DFT results

orthorhombic Ti$_2$Pd$_3$ intermetallic (space group Cmcm, no. 63), (001)-oriented surface, 4.6 Å thick film by MEAM (force field) → E$_{surf}$ 2.0 J m⁻²
trigonal lanthanum yttrium oxide (space group P$\bar{3}$m1, no. 164), (11$\bar{2}$0)-oriented surface, 3.8 Å thick film by DFT (PBEsol) → E$_{surf}$ 1.0 J m⁻²
CoPdGeSi (space group P4mm), (110) surface, 7.0 Å film by DFT (PBE) → E$_{surf}$ 0.8 J m⁻²
orthorhombic InAlN$_2$ (indium aluminum nitride) (space group Pmn2$_1$, no. 31), (010)-oriented surface, 11.8 Å thick film by DFT (PBE) → E$_{surf}$ 3.1 J m⁻²
orthorhombic TaNbN$_2$ (tantalum niobium nitride) (space group Imm2, no. 44), (100)-oriented surface, 5.9 Å thick film by PET-OMat-S (machine-learned potential) → E$_{surf}$ 2.7 J m⁻²
rhombohedral Sc$_3$AlN$_4$ (scandium aluminum nitride) (space group R$\bar{3}$m, no. 166), (11$\bar{2}$0)-oriented surface, 6.2 Å thick film by DFT (PBEsol) → E$_{surf}$ 2.6 J m⁻²
orthorhombic SnGeO$_4$ (space group Cmmm, no. 65), (010)-oriented surface, 13.3 Å thick film by DFT (PBE) → E$_{surf}$ 0.9 J m⁻²
wurtzite AlN (space group P63mc), (10-10) surface, 10.8 Å film by MEAM (force field) → E$_{surf}$ 1.6 J m⁻²
orthorhombic MgHgZnTe$_3$ (magnesium mercury zinc telluride) (space group Imm2, no. 44), (100)-oriented surface, 6.7 Å thick film by DFT (PBE) (remark: doubtful: it includes the strain energy of another functional's geometry) → E$_{surf}$ 0.3 J m⁻²
orthorhombic ZrTa$_4$C$_5$ (zirconium tantalum carbide) (space group Immm, no. 71), (010)-oriented surface, 9.0 Å thick film by DFT (PBE) → E$_{surf}$ 1.5 J m⁻²
alpha-quartz GeO2 (space group P3221), (0001) surface, 11.3 Å film by DFT-LDA → E$_{surf}$ 1.1 J m⁻²
fluorite-type AuGa$_2$, (111)-oriented surface, 10.5 Å thick film by PBEsol+D3 (remark: doubtful: it includes the strain energy of another functional's geometry) → E$_{surf}$ 1.1 J m⁻²
trigonal SnGe$_2$SeTe$_2$ (space group P3m1, no. 156), (11$\bar{2}$0)-oriented surface, 6.4 Å thick film by PET-MAD-S 1.6 (machine-learned potential) (remark: doubtful: the cell's symmetry or starting geometry may have kept it from a lower structure) → E$_{surf}$ 0.4 J m⁻²
cubic CuRu$_3$ intermetallic (space group Pm$\bar{3}$m, no. 221), (111)-oriented surface, 6.5 Å thick film by DFT (PBE) (remark: doubtful: it includes the strain energy of another functional's geometry) → E$_{surf}$ 1.7 J m⁻²
orthorhombic Nb$_2$RhGa intermetallic (space group Pmmm, no. 47), (110)-oriented surface, 6.9 Å thick film by MACE-MPA-0 (machine-learned potential) → E$_{surf}$ 1.8 J m⁻²
Ta2O5 (space group Cmmm), (110) surface, 11.0 Å film by MACE-MPA-0 (machine-learned potential) → E$_{surf}$ 0.6 J m⁻²
rhombohedral cesium hexafluoroantimonate (space group R$\bar{3}$, no. 148), (11$\bar{2}$0)-oriented surface, 11.3 Å thick film by r2SCAN+D3(BJ) (remark: doubtful: it includes the strain energy of another functional's geometry) → E$_{surf}$ 0.2 J m⁻²
orthorhombic Zr$_2$TiN$_3$ (zirconium titanium nitride) (space group Immm, no. 71), (001)-oriented surface, 4.7 Å thick film by MACE-MPA-0 (machine-learned potential) → E$_{surf}$ 2.6 J m⁻²
tetragonal YLuN$_2$ (yttrium lutetium nitride) (space group P4/mmm, no. 123), (110)-oriented surface, 9.5 Å thick film by DFT (PBE) (remark: doubtful: it includes the strain energy of another functional's geometry) → E$_{surf}$ 1.0 J m⁻²
Tl3Pb (space group P63/mmc), (0001) surface, 5.6 Å film by rev-vdW-DF2 (remark: doubtful: it includes the strain energy of another functional's geometry) → E$_{surf}$ 0.3 J m⁻²
hcp Cu (space group P63/mmc), (0001) surface, 6.4 Å film by PBE+D3(BJ) → E$_{surf}$ 2.1 J m⁻²; vs lab value: Cu (Fm-3m): mean surface energy = 1.65 J/m² (solid-vapor)
cubic niobium monoxide (space group Pm$\bar{3}$m, no. 221), (110)-oriented surface, 16.8 Å thick film by DFT (PBEsol) → E$_{surf}$ 2.4 J m⁻²
tetragonal yttrium nickel borocarbide (space group I4/mmm, no. 139), (100)-oriented surface, 3.5 Å thick film by DFT (PBEsol) → E$_{surf}$ 2.4 J m⁻²
rock-salt indium monotelluride, (001)-oriented surface, 9.4 Å thick film by PET-OMat-S (machine-learned potential) → E$_{surf}$ 0.2 J m⁻²